First-principles data

clean NiSi(010) (Pnma setting, b the shortest axis), C atom (in C2H6Al; bonded to 3 H and Al) of reacted AlMe3 (split into C2H6Al (on Ni and Si) and CH3 (on Si)), coverage 0.89 per nm² / PBEsol ΔSCF on r2SCAN+rVV10 geometries (remark: its lab check passed, but had no case like this; the thin slab distorts; the surface is metastable, as it has a lower form; other products may be lower) / core-level C 1s binding energy (from the Fermi level, calibrated to one measured line): 283.37 eV
gas-phase ion-pair formation e⁻ + TiCl(OMe)2 → TiCl(OMe)⁺ + OCH3⁻ + e⁻ / CCSD(T)//ωB97X-D3(BJ) (remark: not checked against measurements) / thermochemical threshold energy at 0 K: 10.45 eV
an extra Rh atom in organosilicate glass (SiCOH) with one methyl group to each Si, mean over cells' lowest sites / DFT (r2SCAN) (remark: not checked against measurements; the glass is a bond-switching model) / transition level above valence band (+2/+1): 0.20 eV / transition level above valence band (+1/0): 2.25 eV / transition level above valence band (0/-1): 4.30 eV
the reaction CH3N* → CH3* + N* on Si-terminated tetragonal MoSi2(112) / harmonic transition-state theory on RPBE//rev-vdW-DF2 / log10 of the forward rate constant in s⁻¹ (200 °C): -5.2 / log10 of the forward rate constant in s⁻¹ (300 °C): -1.8 / log10 of the forward rate constant in s⁻¹ (400 °C): 0.6
amorphous In-Ga oxide (In:Ga = 1:2), O atom (bonded to 3 Ga at 1.83 to 2.02 Å), defect-free, quenched sample 1 / r2SCAN with semicore states (remark: such values missed their lab check; a learned potential made the glass) / quadrupole coupling C_Q of ¹⁷O: 5.19 MHz
reaction Co(iPr-amd)2(g) + 4 SiH3Cl(g) → CoSi2(s) + 2 CH3CCH(g) + 2 SiCl2(g) + 4 CH3CN(g) + C2H4(g) + 11 H2(g), iPr-amd: N,N'-diisopropylacetamidinate / ωB97M(2) with measured sublimation enthalpies and rev-vdW-DF2's formation energy of the solid (remark: the same calculation in ωB97M-V missed its lab check) / reaction enthalpy at 298 K: 10.32 eV
breaking of the Ga–O bond in the [Ga(OH)3-OSi(OH)3]⁻ cluster model of gallium silicate by aqueous HF2⁻, 3 further explicit waters, etchant at 1 mol/L, an alternative to the lowest path found, a path on which the metal first binds the new group / ωB97M-V/SMD//B3LYP-D4 (remark: this method missed its lab check; continuum solvation is poor at so high a charge; the metal has fewer neighbors than in many solids, so may react far more easily than its film; the metal may hold too few waters; ωB97M-V's barriers on metals are below measured ones; forms with a further bridge, which can be much lower, were left out) / Gibbs energy barrier at 25 °C (largest rise from the reactants or any minimum reached first): 46.0 kJ/mol
gas-phase ion-pair formation e⁻ + InCl2(dmae) → InCl(dmae)⁺ + Cl⁻ + e⁻, dmae: 2-dimethylaminoethoxo / B2GP-PLYP-D3(BJ)//ωB97X-D3(BJ) (remark: not checked against measurements) / thermochemical threshold energy at 0 K: 6.99 eV
bare (110) face of molybdenum, reaction GaCl3 → GaCl2* + Cl* at a full inhibitor layer of aniline (bound by aniline → C6H6N* + ½ H2; 2.6 per nm²), less one molecule per cell,, 1.54 nm² cell / rev-vdW-DF2//r2SCAN+rVV10 (remark: not checked against measurements; other bonds change too) / reaction energy (from the separated reactants to the adsorbed products): -3.96 eV
gas-phase reaction MnCp(CO)2(NCMe) → MnCp(CO)2 + MeCN, NCMe: acetonitrile / a collision-limit estimate on CCSD(T)//PBE0-D3(BJ) (remark: not checked against measurements; a ground state's spin is unsure) / log10 of an upper bound on the high-pressure rate constant in s⁻¹ (200 °C): 3.4 / log10 of an upper bound on the high-pressure rate constant in s⁻¹ (300 °C): 6.1 / log10 of an upper bound on the high-pressure rate constant in s⁻¹ (400 °C): 8.0
amorphous In-Ga-Zn oxide (In:Ga:Zn = 4:2:3), Ga atom (bonded to 5 O; 3.55 Å from the defect) at an O vacancy (charge +2; the missing O was bonded to 2 In and 2 Ga; nearest metals Ga at 2.3 Å, In at 2.3 Å, Ga at 2.6 Å, In at 2.6 Å and In at 3.4 Å) / DFT (r2SCAN) (remark: such values missed their lab check; a learned potential made the glass) / quadrupole coupling C_Q of ⁷¹Ga: -21.5 MHz / field-gradient asymmetry η: 0.29
a-InZnO (In:Zn = 1:1), O atom (neighbours Zn at 1.97 Å (which has 3 O), In at 2.12 Å (5 O), In at 2.23 Å (5 O), In at 2.27 Å (6 O); 2.7 Å from the defect) at an O vacancy (charge +2; the missing O was bonded to 2 In and 2 Zn; nearest metals Zn at 2.3 Å, In at 2.5 Å, In at 2.7 Å, Zn at 3.1 Å and Zn at 3.2 Å) / LAK with a full core hole on r2SCAN geometries (remark: such values missed their lab check; a learned potential made the glass) / shift of the onset of the O K-edge absorption (relative to the same atom without the defect): -0.19 eV / shift of the centroid of the O K-edge absorption (relative to the same atom without the defect): 0.00 eV
amorphous InGaZnO4 of low density (5.24 g/cm³), O atom (of a hydroxyl; neighbours Ga at 1.88 Å (which has 4 O), Zn at 2.17 Å (4 O); H at 0.972 Å; 0.97 Å from the defect) at interstitial H (charge +1; as a hydroxyl; nearest metals Ga at 2.4 Å, Zn at 2.7 Å, Zn at 2.9 Å, Zn at 2.9 Å and Ga at 3.1 Å) / LAK on r2SCAN geometries (remark: such values missed their lab check; a learned potential made the glass; the sign means little, as η is near 1) / quadrupole coupling C_Q of ¹⁷O: -6.54 MHz / field-gradient asymmetry η: 0.82
ZnO (wurtzite), Mg content 4.17% of cation sites, stress-free, one quasi-random Zn46Mg2O48 cell, uniform polarization reversal through the layered hexagonal structure / DFT-PBEsol / spontaneous polarization (half the charge switched along c): 85.3 μC/cm²
amorphous In-Zn oxide (In:Zn = 1:5), O atom (bonded to 4 Zn; 3.73 Å from the defect) at interstitial H (charge -1; as a hydroxyl; nearest metals Zn at 2.3 Å, Zn at 2.4 Å, Zn at 2.4 Å, Zn at 2.5 Å and In at 2.8 Å) / HSE06 on r2SCAN geometries (remark: such values missed their lab check; a learned potential made the glass; it may ionize in a larger cell; metals trap two of the electrons, and in HSE06 such forms are almost never as stable as charge +1) / quadrupole coupling C_Q of ¹⁷O: 2.77 MHz
zirconium mononitride (Fm-3m), Li replacing Zr (Li_Zr), rich limits set by the pure elements or spontaneous vacancies, ignoring other compounds / PBEsol on r2SCAN geometries (remark: not checked against measurements) / solution energy (Zr-rich, Li from bulk Li): 1.13 eV / solution energy (N-rich, Li from bulk Li): -1.85 eV
α-PbO2-type TiO2 with 2 Gd for Ti and 1 O vacancy in 12 formula units, lowest arrangement found, stress-free / r2SCAN+rVV10 (remark: this method missed its lab check; the rutile cell is partly reconstructed; the rutile cell can't hold a distortion that may lower it; the α-PbO2-type cell is partly reconstructed; these methods wrongly put other TiO2 phases below rutile; the α-PbO2-type cell's phonons weren't tested) / energy relative to the rutile phase: -96.3 meV per formula unit
O vacancy near the interface of SiO2 on the polar faces of GaN, 2.7 Å into the amorphous SiO2 from interface 2, the N face, (000-1), of GaN against SiO2, at a site bonded to 2 Si / hybrid DFT (HSE06) (remark: one site in one model) / net spin moment (charge state +1): 1 μB / shortest distance across the vacancy, Si-Si (charge state +1): 3.58 Å / largest Hirshfeld spin of one atom, on Si (charge state +1): 0.64 μB
hydrogen at an interstitial site near the junction of monoclinic-phase ZrO2(001) and amorphous SiO2, 4.7 Å into the monoclinic ZrO2 from interface 1, bonded to 1 O at charge +1, bonded to 3 Zr at charge -1 / hybrid DFT (HSE06) (remark: one site in one model; a metastable level; the H stays a proton, with its electrons on the stack's own atoms; this method missed its lab check) / transition level above valence band of amorphous SiO2 (0/-1): 3.58 eV / transition level below conduction band of amorphous SiO2 (0/-1): 3.89 eV
amorphous In-Ga-Zn-O (In:Ga:Zn = 1:1:4), Zn atom (bonded to 4 O at 1.97 to 2.09 Å), defect-free, quenched sample 1 / HSE06 on r2SCAN geometries (remark: such values missed their lab check; a learned potential made the glass; the sign means little, as η is near 1) / quadrupole coupling C_Q of ⁶⁷Zn: -11.0 MHz
BPSG with an atomic ratio B:P:Si = 3:2:14 (modeled as Si28B6P4O75), one N2 molecule / r2SCAN on r2SCAN+rVV10 geometries (remark: not checked against measurements; the glass is a bond-switching model) / solution energy at the lowest site (from the free gas, negative if bound, median over 5 cells): 0.00 eV
the gas-phase dissociative ionization e⁻ + XeF → Xe⁺ + F + 2 e⁻ / PBE0-D3(BJ)//ωB97X-D3(BJ) (remark: not checked against measurements) / thermochemical threshold energy at 0 K: 12.38 eV
β-gallium(III) oxide, Na replacing Ga (Na_Ga), in its lowest form at each charge / DFT (r2SCAN) (remark: not checked against measurements) / relaxation volume (charge -2, Fermi level at the valence band top): 9.4 Å³ / relaxation volume (charge -2, Fermi level at the conduction band bottom): -5.1 Å³ / slope of the formation energy with tensile biaxial strain in the (001) plane (charge -2, Fermi level at the valence band top): -157 meV/% / slope of the formation energy with tensile strain under uniaxial stress along [100] (charge -2, Fermi level at the valence band top): -32 meV/%
amorphous Al2O3 surface bearing 7.2 OH groups per nm², reaction O-H* + Mo(PhEt)2 → O-Mo(PhEt)(PhEt·H)* (Mo(PhEt)2 = bis(ethylbenzene)molybdenum) at a full inhibitor layer of (dimethylamino)trimethylsilane (bound by SiMe3(NMe2) + H* → SiC3H9* + C2H7N; 2.7 per nm²), less one molecule per cell,, 1.11 nm² cell, gas at 10 Pa / transition-state theory on HSE06-D3(BJ)//r2SCAN+rVV10 (remark: not checked against measurements; crowded by its periodic images; one patch of a glass that a learned potential made; the product can fall back, so it assumes a further step that takes 1 s; the slab has a lower form; with estimated vibrations) / log10 of the net rate per site in s⁻¹, ignoring competing reactions (150 °C): -21.6 / log10 of the net rate per site in s⁻¹, ignoring competing reactions (250 °C): -20.6 / log10 of the net rate per site in s⁻¹, ignoring competing reactions (350 °C): -19.9